Computed values

r2SCAN meta-GGA gives HfTiNb4O8N4(101) (space group P21) a surface energy of 1.38 J/m².
AMSET (on r2SCAN's bands) predicts that Ba7SrBi4Al4O24 (space group P-43m) (wavelength: 580, thickness: 500, diameter: 5, bias: 0, gap: HSE06, bands: semilocal) has a mobility of electrons in the photodiode of 360.2 cm²/(V s) and a mobility of holes in the photodiode of 9.0 cm²/(V s).
r2SCAN meta-GGA gives Cs2WO2Cl2F2 (space group Imm2) a volume of 23.7 Å³ per atom.
r2SCAN meta-GGA predicts that the (10-12) surface of BiScTeO6 (space group P-31c) has a surface energy of 0.81 J/m².
r2SCAN+rVV10, for one domain at 0 K gives CaCdSiS4 (space group Ama2) a size of the longitudinal piezoelectric coefficient d along c of 1.9 pC/N.
r2SCAN meta-GGA predicts that W6O15N (space group Pmma) has a volume of 12.6 Å³ per atom.
r2SCAN+rVV10, for its lowest face gives AgCuZnAlSe4 (space group I-4) a surface energy of 0.54 J/m² and a work function of 5.66 eV.
HSE06 hybrid DFT gives Sr4Mg8In3Ga3Al2N16 (space group Pm) a calculated band gap of 2.58 eV.
r2SCAN meta-GGA predicts that the (10-1) surface of YZrO3 (space group C2) has a surface energy of 1.59 J/m².
r2SCAN+rVV10 predicts that Ti4GeN3 (space group P63/mmc) has an energy of formation of -1.69 eV per atom.
r2SCAN meta-GGA gives the magnesium scandium zirconium nitride MgScZr2N4 (space group P4/mmm) a shear modulus of 175 GPa and a Young's modulus of 419 GPa.
r2SCAN+rVV10 predicts that ZrIrBi (space group F-43m) has a shear modulus of 64 GPa and a Young's modulus of 169 GPa.
r2SCAN meta-GGA predicts that MgAl2GeN4(230) (space group Pmn21) has a surface energy of 2.14 J/m².
r2SCAN meta-GGA gives K2SiS4 (space group P-1) a net moment of 0.00 μB per atom.
Meep, on r2SCAN+rVV10 gives intermetallic IrPdIn2 (space group Fm-3m) a contrast of the mask's dense lines of 97.1 % and a mask's difference in best focus between two pitches of 5.6 nm.
an optimally tuned hybrid (PBE-based, from HSE06's permittivity, with a spin-orbit correction) predicts that Ca2InGa2GeSi2O12F (space group P21/m) (permittivity: HSE06) has a calculated excess of the least direct gap over the band gap, by the optimally tuned hybrid of 0.05 eV.